1. Pb3Se2Te (space group Immm): PBEsol calculated electronic band gap 0.4 eV
2. ordered Mg0.5Zn0.5Se (space group P63mc): AM05 electron band mass 0.13 mₑ
3. Cd2ZnTe3 (space group Imm2): PET-MAD-S 1.6+D3(BJ) (machine-learned potential) average volume per atom 32 Å³/atom
4. GaBi, (110) film, about 13 Å thick: PBEsol length of lattice vector a 4.474 angstrom, unit-cell parameter b 6.327 angstrom, mean nearest-neighbour distance 2.732 angstrom, vertical distance between the top and bottom atoms 11.80 angstrom
5. Mo (space group Im-3m), (110) surface, 15.4 Å film: PBE electronic DOS in a window of about ±0.2 eV centered on the Fermi energy 0.766 states/eV per atom
6. HfNbN2 (space group Pmmn), (001) surface, 15.8 Å film: optB88-vdW vacuum work function 3.2 eV
7. PtPdSi2 (space group P21/m), with -3% equibiaxial strain parallel to (010) in the ordered crystal's frame: PBEsol electronic DOS in a window of about ±0.4 eV centered on the Fermi energy 0.228 states/eV per atom
8. PbSe (space group Cmcm), isolated sheet, 4 monolayers: rev-vdW-DF2 valence band maximum below the vacuum level 4.6 eV